DFT results

sixfold-coordinated site on ScF3(100), reaction Sc* + 3 F* + 3 SiI4(g) → Sc vacancy + ScI3(g) + 3 SiFI3(g) at a top Sc atom (originally bonded to 6 F), 1.62 nm² supercell / ωB97M-V//r2SCAN+rVV10 (remark: r2SCAN+rVV10 missed its lab check on which materials etch; includes a rearrangement of the surface; the vacancy's form may be peculiar to r2SCAN+rVV10) / overall reaction energy per atom removed 3.60 eV
surface-fluorinated monoclinic HfO2(-111) (F coverage: 18.3 atoms/nm²), reaction Hf* + 4 F* + 2 CH3CN(g) → Hf vacancy + HfF4(CH3CN)2(g) at a top Hf atom (originally bonded to 6 F; already out on the surface, 6.3 Å from its lattice site), surface: rebuilt, cell area: 1.31 nm² / rev-vdW-DF2//r2SCAN+rVV10 (remark: not checked against measurements; the surface has many rebuilt forms, and lower ones may exist; the surface is metastable, as it has a lower form) / overall reaction energy per atom removed 0.84 eV
(-111)-oriented HfF4 surface, reaction Hf* + 4 F* + 2 CH3OH(g) → Hf vacancy + HfF2(OCH3)2(g) + 2 HF(g) at a top Hf atom (originally bonded to 6 F), 1.78 nm² supercell / rev-vdW-DF2//r2SCAN+rVV10 (remark: r2SCAN+rVV10 missed its lab check on which materials etch) / overall reaction energy per atom removed 3.10 eV
α-AlF3(11-20), reaction Al* + 3 F* + 2 Ga(NMe2)3(g) → Al vacancy + AlF(NMe2)2(g) + 2 GaF(NMe2)2(g) at a top Al atom (originally bonded to 5 F), 1.39 nm² cell / rev-vdW-DF2//r2SCAN+rVV10 (remark: r2SCAN+rVV10 missed its lab check on which materials etch) / overall reaction energy per atom removed 4.05 eV
(111)-oriented CdF2 surface, reaction Cd* + 2 F* + SiH4(g) → Cd vacancy + CdHF(g) + SiH3F(g) at a top Cd atom (originally bonded to 7 F), 1.50 nm² supercell / HSE06-D3(BJ)//r2SCAN+rVV10 (remark: r2SCAN+rVV10 missed its lab check on which materials etch) / overall reaction energy per atom removed 3.03 eV
bulk ZrF4 crystal in C2/c, etch reaction ZrF4(s) + 2 Hacnac(g) → ZrF2(acnac)2(g) + 2 HF(g) (acnac = 4-iminopent-2-en-2-olate) / ωB97M-V//r2SCAN+rVV10 (remark: only r2SCAN+rVV10 has a lab check's verdict) / overall reaction energy per atom removed 2.43 eV
bulk CaF2 crystal in Fm-3m, etch reaction CaF2(s) + 2 PMe3(g) → CaF2(PMe3)2(g) / ωB97M-V//r2SCAN+rVV10 (remark: only r2SCAN+rVV10 has a lab check's verdict) / overall reaction energy per atom removed 3.01 eV
bulk InF3 crystal in R-3c, etch reaction InF3(s) + Hacnac(g) → InF2(acnac)(g) + HF(g) (acnac = 4-iminopent-2-en-2-olate) / HSE06-D3(BJ)//r2SCAN+rVV10 (remark: only r2SCAN+rVV10 has a lab check's verdict) / overall reaction energy per atom removed 2.35 eV
fluorinated β-Ga2O3(010) with 11.6×10¹⁴ F/cm², reaction Ga* + 3 F* + en(g) → Ga vacancy + GaF3(en)(g) (en = ethylenediamine) at a top Ga atom (originally bonded to 3 F and 2 O), 1.37 nm² supercell / RPBE//r2SCAN+rVV10 (remark: not checked against measurements; the surface is metastable, as it has a lower form) / overall reaction energy per atom removed 0.78 eV
chlorinated monoclinic HfO2(-111), with 9.2 Cl per nm², reaction Hf* + 4 Cl* + NH3(g) → Hf vacancy + HfCl3(NH2)(g) + HCl(g) at a top Hf atom (originally bonded to 4 O and 3 Cl), 1.31 nm² cell / HSE06-D3(BJ)//r2SCAN+rVV10 (remark: r2SCAN+rVV10 missed its lab check on which materials etch; includes the strain of a crowded layer; may include a rearrangement of the surface) / overall reaction energy per atom removed 2.78 eV
fluorinated anatase TiO2(101) at an F density of 10.3 per nm², reaction Ti* + 4 F* + 2 Ga(NMe2)3(g) → Ti vacancy + TiF2(NMe2)2(g) + 2 GaF(NMe2)2(g) at a top Ti atom (originally bonded to 4 O and 2 F), 1.16 nm² supercell / rev-vdW-DF2//r2SCAN+rVV10 (remark: r2SCAN+rVV10 missed its lab check on which materials etch) / overall reaction energy per atom removed 3.17 eV
BaF2(111), reaction Ba* + 2 F* + 2 SiCl4(g) → Ba vacancy + BaCl2(g) + 2 SiFCl3(g) at a top Ba atom (originally bonded to 7 F), 1.48 nm² cell / HSE06-D3(BJ)//r2SCAN+rVV10 (remark: r2SCAN+rVV10 missed its lab check on which materials etch) / overall reaction energy per atom removed 4.39 eV
bulk Y2O3 crystal in Ia-3, etch reaction 1/2 Y2O3(s) + 3 HCl(g) + 2 THF(g) → YCl3(THF)2(g) + 1.5 H2O(g) / ωB97M-V//r2SCAN+rVV10 (remark: only r2SCAN+rVV10 has a lab check's verdict) / overall reaction energy per atom removed -1.56 eV
bulk CrF3 crystal in R-3c, etch reaction CrF3(s) + CH4(g) → CrF2(CH3)(g) + HF(g) / rev-vdW-DF2//r2SCAN+rVV10 (remark: only r2SCAN+rVV10 has a lab check's verdict) / overall reaction energy per atom removed 4.19 eV
bulk GaF3 crystal in R-3c, etch reaction GaF3(s) + 2 THF(g) → GaF3(THF)2(g) / RPBE//r2SCAN+rVV10 (remark: only r2SCAN+rVV10 has a lab check's verdict) / overall reaction energy per atom removed 0.03 eV
bulk MnCl2 crystal in R-3m, etch reaction MnCl2(s) + 2 NH3(g) → Mn(NH2)2(g) + 2 HCl(g) / r2SCAN+rVV10 / overall reaction energy per atom removed 5.03 eV
bulk AgCl crystal in Fm-3m, etch reaction AgCl(s) + Hhfac(g) → Ag(hfac)(g) + HCl(g) / r2SCAN+rVV10 / overall reaction energy per atom removed 2.82 eV
bulk LaCl3 in P63/m, etch reaction LaCl3(s) + CH3SH(g) → LaCl2(SCH3)(g) + HCl(g) / rev-vdW-DF2//r2SCAN+rVV10 (remark: only r2SCAN+rVV10 has a lab check's verdict) / overall reaction energy per atom removed 4.02 eV
NiCl2(10-14) plus one NiCl2 unit, reaction Ni* + 2 Cl* + 2 CH3OH(g) → Ni(OCH3)2(g) + 2 HCl(g) at the added Ni atom (originally bonded to 4 Cl), 1.44 nm² supercell / HSE06-D3(BJ)//r2SCAN+rVV10 (remark: r2SCAN+rVV10 missed its lab check on which materials etch) / overall reaction energy per atom removed 3.04 eV
(001)-oriented SnF4 surface, reaction Sn* + 4 F* + 3 HI(g) → Sn vacancy + SnFI3(g) + 3 HF(g) at a top Sn atom (originally bonded to 6 F), 1.65 nm² supercell / r2SCAN+rVV10 (remark: this method missed its lab check on which materials etch) / overall reaction energy per atom removed 2.59 eV
MgF2(110), reaction Mg* + 2 F* + 2 NH3(g) → Mg vacancy + Mg(NH2)2(g) + 2 HF(g) at a top Mg atom (originally bonded to 5 F), 1.58 nm² cell / rev-vdW-DF2//r2SCAN+rVV10 (remark: r2SCAN+rVV10 missed its lab check on which materials etch) / overall reaction energy per atom removed 8.04 eV
bulk CoO in Fm-3m, etch reaction CoO(s) + 2 HCl(g) + 2 pyridine(g) → CoCl2(py)2(g) + H2O(g) (py = pyridine) / HSE06-D3(BJ)//r2SCAN+rVV10 (remark: only r2SCAN+rVV10 has a lab check's verdict) / overall reaction energy per atom removed -2.04 eV
bulk CuCl crystal in F-43m, etch reaction CuCl(s) + CH4(g) → Cu(CH3)(g) + HCl(g) / RPBE//r2SCAN+rVV10 (remark: only r2SCAN+rVV10 has a lab check's verdict) / overall reaction energy per atom removed 2.62 eV
fluorinated bixbyite In2O3(111) with 3.4 F/nm², reaction In* + 3 F* + 3 NH3(g) → In vacancy + In(NH2)3(g) + 3 HF(g) at a top In atom (originally bonded to 3 O and 3 F), 1.78 nm² supercell / rev-vdW-DF2//r2SCAN+rVV10 (remark: r2SCAN+rVV10 missed its lab check on which materials etch) / overall reaction energy per atom removed 7.02 eV